Simulation summary

Within r2SCAN meta-GGA, ordered Hf$_{0.125}$Zr$_{0.875}$O$_2$ (P1) is found to have a cell volume per atom of 11.4 Å³/atom.
Within HSE06 hybrid DFT, BeSrSbH (P4/nmm) is found to have a calculated energy band gap of 1.04 eV.
Within r2SCAN meta-GGA, W$_5$SiB$_{18}$ (P3m1) is found to have a bulk elastic modulus of 275 GPa.
Within r²SCAN+rVV10, ordered CuGaTe$_{0.5}$Se$_{1.5}$ (C2) is found to have a cell volume per atom of 22.8 Å³/atom.
Ir$_2$NiF$_9$ (P321) was studied in r2SCAN meta-GGA, where its formation enthalpy equals -1.72 eV/atom.
CuNi$_4$U (F$\bar{4}$3m) was studied in r2SCAN meta-GGA, where its formation enthalpy equals -0.21 eV/atom.
MoZrO$_5$ (C2/c) was studied in the study of doping limits (r²SCAN, against HSE06's band edges), where its CBM energy minus n-type Fermi-level pinning energy equals 0.81 eV and its p-type doping limit above the VBM equals 2.10 eV.
In$_2$Ti$_6$O (Fm$\bar{3}$m) was studied in r2SCAN meta-GGA, where its cell volume per atom equals 16.1 Å³/atom.